Simulation summary

| crystal | case | functional | remark | result |
|---|---|---|---|---|
| surface step IrH(CO)<sub>3</sub>* + H* → Ir(CO)<sub>3</sub>* + H<sub>2</sub>* on the (111) face of iridium | - | r2SCAN+rVV10//rev-vdW-DF2 | this method puts whole depositions too far uphill | energy of reaction with all species adsorbed separately 1.04 eV |
| surface reaction Co(CH<sub>3</sub>N(CH<sub>2</sub>)CH<sub>2</sub>CH<sub>2</sub>N(CH<sub>3</sub>)CH<sub>3</sub>)Cl<sub>2</sub>(ads) → CoCl<sub>2</sub>(ads) + CH<sub>3</sub>N(CH<sub>2</sub>)CH<sub>2</sub>CH<sub>2</sub>N(CH<sub>3</sub>)CH<sub>3</sub>(ads) on CoAl(110) with mixed Al/Co termination | - | r2SCAN+rVV10//rev-vdW-DF2 | this method puts whole depositions too far uphill; the energy of spin polarization is rev-vdW-DF2's; the slab's lower magnetic state isn't used | energy of reaction with all species adsorbed separately 0.01 eV |
| the reaction C2H5* → C2H4* + H* on Si-terminated PtSi(011) (axes b < a < c) | - | rev-vdW-DF2 | not checked against measurements | energy of reaction with all species adsorbed separately -0.13 eV |
| reaction SiI2* → SiI* + I* on Si-terminated ZrSi2(021) (axes c < a < b) | - | RPBE//rev-vdW-DF2 | not checked against measurements | energy of reaction with all species adsorbed separately -1.11 eV |
| carbon-depositing step CCN* → CN* + C* on mixed aluminum/iridium-terminated IrAl(110) | - | RPBE//rev-vdW-DF2 | not checked against measurements | energy of reaction with all species adsorbed separately 0.32 eV |
| C<sub>2</sub>H<sub>5</sub>* ⟶ CH<sub>3</sub>CH* + H* at the Al-terminated (110) facet of γ-phase TiAl | - | rev-vdW-DF2 | not checked against measurements | energy of reaction with all species adsorbed separately -0.56 eV |
| CH<sub>3</sub>CHC(O)CHC* → CH<sub>3</sub>CC(O)CHC* + H* on Ru(0001) | - | r2SCAN+rVV10//rev-vdW-DF2 | not checked against measurements | energy of reaction with all species adsorbed separately 0.23 eV |
| reaction cyclo[C(CF3)CHC(CF3)OSiHO]* → SiHOC(CF3)(CHC(CF3)(O))* on Rh(111) | - | RPBE//rev-vdW-DF2 | not checked against measurements | energy of reaction with all species adsorbed separately 0.48 eV |
| bare W(110) | reaction Hf(NMe2)4 → Hf(NMe2)3* + NMe2* (Hf(NMe2)4 = tetrakis(dimethylamido)hafnium) at a full inhibitor layer of diethyl sulfide (bound by Et2S → C2H5S* + C2H5*; 2.7 per nm²), less one molecule per cell,, 1.48 nm² cell | rev-vdW-DF2//r2SCAN+rVV10 | not checked against measurements; the inhibitors move aside, over an unknown barrier | reaction energy to the adsorbed products, relative to the separated reactants -0.19 eV |
| amorphous SiO<sub>2</sub> with 4.1 OH/nm² | reaction O-H* + Ti(NMe2)4 → O-Ti(NMe2)3* + HNMe2 (Ti(NMe2)4 = tetrakis(dimethylamido)titanium) at a full inhibitor layer of acetic acid (bound by AcOH + OH* → C2H3O2* + H2O; 3.4 per nm²), less one molecule per cell,, 1.45 nm² cell | rev-vdW-DF2//r2SCAN+rVV10 | not checked against measurements; one patch of a glass that a learned potential made; the separated products may be too high; the slab has a lower form | reaction energy including product desorption, relative to the separated reactants -0.85 eV |
| the reaction AlCl* + H* → Al* + HCl* on Ni(111) | - | RPBE//rev-vdW-DF2 | this method puts whole depositions too far uphill | energy of reaction with all species adsorbed separately 2.42 eV |
| the reaction Mo(PhMe)2* → Mo(cyclo[C(CH2)CHCHCHCHCH])(PhMe)* + H* on Mo(110) | - | rev-vdW-DF2 | this method puts whole depositions too far uphill | energy of reaction with all species adsorbed separately -3.57 eV |
| amorphous MoO3 with 4.1 OH per nm² (a model of molybdenum's native oxide) | reaction O-H* + Mo(cht)(CO)3 → O-Mo(CO)3(cht·H)* (Mo(cht)(CO)3 = tricarbonyl(cycloheptatriene)molybdenum), 1.46 nm² cell | optB88-vdW//r2SCAN+rVV10 | not checked against measurements; one patch of a glass that a learned potential made | ΔE, separated reactants → adsorbed products, annealed surface -1.42 eV |
| OH-passivated 4H-SiC(0001) (one Si–OH bond per topmost Si) | reaction OH* + aniline → NHPh* + H2O, 0.98 nm² cell | HSE06-D3(BJ)//r2SCAN+rVV10 | not checked against measurements; on the hexagonally stacked one of this polytype's two terraces | reaction energy to the adsorbed products, relative to the separated reactants 0.59 eV; reaction energy including product desorption, relative to the separated reactants 1.12 eV; ΔE, separated reactants → separated products, annealed surface 1.02 eV; reaction energy for desorption of the gaseous product 0.54 eV |
| dissociation of adsorbed SiH<sub>2</sub>Cl<sub>2</sub> into adsorbed SiH<sub>2</sub>Cl and Cl on Ni/Si-terminated NiSi(111) at a preadsorbed Si coverage of 2.6 nm⁻² | 1.16 nm² cell | r2SCAN+rVV10//rev-vdW-DF2 | not checked against measurements | energy of reaction with all species adsorbed separately -0.83 eV |
| SiCl<sub>3</sub>_ad → SiCl<sub>2</sub>_ad + Cl_ad on RhSi(011) (MnP-type, Si-terminated, axes b < a < c) | - | RPBE//rev-vdW-DF2 | not checked against measurements | energy of reaction with all species adsorbed separately -0.79 eV |
| a-Si<sub>3</sub>N<sub>4</sub> slab terminated by NH<sub>2</sub> (4.3 nm⁻²) and NH (4.3 nm⁻²) | reaction N-H* + RuCpEt(CO)2 → N-RuEt(CO)2* + CpH (RuCpEt(CO)2 = dicarbonyl(cyclopentadienyl)(ethyl)ruthenium) at a full inhibitor layer of acetylacetone (enol) (bound by Hacac + NH2* → C5H7O2* + NH3; 3.4 per nm²), less one molecule per cell,, 1.16 nm² cell | HSE06-D3(BJ)//r2SCAN+rVV10 | not checked against measurements; its edge-sharing tetrahedra may be unusually reactive; one patch of a glass that a learned potential made; the slab has a lower form | reaction energy to the adsorbed products, relative to the separated reactants 1.59 eV |
| otherwise bare GaN(11-20) | reaction CH3* → CH2* + H* (decomposition of an adsorbed fragment; the group's H moves to a surface N atom that is three or more bonds from its site, and its C atom bonds to a surface Ga atom that is two bonds from its site) at two bonded surface atoms (Ga-CH3 and N-H), 1.14 nm² cell | r2SCAN+rVV10 | not checked against measurements | reaction energy ΔE 1.58 eV; reaction energy for forming the product at the most favourable site found 0.45 eV |
| bare TiN(100) | reaction [C6H3N3]H* + RuO4 → [C6H3N3]ORuO2(OH)* at a full inhibitor layer of benzotriazole (bound by benzotriazole → C6H4N3* + ½ H2; 5.0 per nm²), 1.78 nm² cell | rev-vdW-DF2//r2SCAN+rVV10 | not checked against measurements | reaction energy to the adsorbed products, relative to the separated reactants -1.34 eV |
| Cu2O(100) with 5.6 bridging OH per nm² (a model of copper's native oxide) | reaction O-H* + Mo(cht)(CO)3 → O-Mo(CO)3(cht·H)* (Mo(cht)(CO)3 = tricarbonyl(cycloheptatriene)molybdenum), 1.43 nm² cell | r2SCAN+rVV10 | not checked against measurements | reaction energy to the adsorbed products, relative to the separated reactants -0.74 eV |
| Hf<sub>2</sub>Si<sub>2</sub>O<sub>5</sub>N<sub>2</sub> glass | reaction Hf-O + HF → Hf-F + H-O of one molecule with one Hf-O bond, at one 2.23 Å bond picked as typical, with the attacked Hf bonded to 3 O and 2 N, and the leaving O to 1 Si and 2 Hf at angles of 117° and 129° to the bond | r2SCAN+rVV10 | this method missed its lab check on reaction energies; a learned potential made the glass; other bonds change too; the search is unsure in glasses with a metal; the molecule falls apart with no barrier | energy change on reaction, starting from the free gas and the gas-free glass (negative when favoured) -0.03 eV |
| amorphous HfO2 with 6.7 OH per nm² | reaction InMe3 → InMe2* + Me* (InMe3 = trimethylindium), 1.19 nm² cell | optB88-vdW//r2SCAN+rVV10 | not checked against measurements; one patch of a glass that a learned potential made | reaction energy to the adsorbed products, relative to the separated reactants -0.88 eV |
| Si(100)-(2×1) with two H per dimer, one on each dimer atom | reaction Si-H* + MoO2Cl2 → Si-Cl* + MoHO2Cl at a full inhibitor layer of butylphosphonic acid (bound by BuPO3H2 + H* → PC4H10O3* + H2; 5.1 per nm²), 1.18 nm² cell | optB88-vdW//r2SCAN+rVV10 | not checked against measurements | reaction energy including product desorption, relative to the separated reactants 1.27 eV |
| amorphous Ta<sub>2</sub>O<sub>5</sub> with 4.7 OH/nm² | reaction [C6H5N]H* + Hf(NMe2)4 → [C6H5N]Hf(NMe2)3* + HNMe2 (Hf(NMe2)4 = tetrakis(dimethylamido)hafnium) at a full inhibitor layer of aniline (bound by aniline + OH* → C6H6N* + H2O; 3.9 per nm²), 1.27 nm² cell | optB88-vdW//r2SCAN+rVV10 | not checked against measurements; one patch of a glass that a learned potential made; the slab has a lower form | reaction energy including product desorption, relative to the separated reactants 0.22 eV |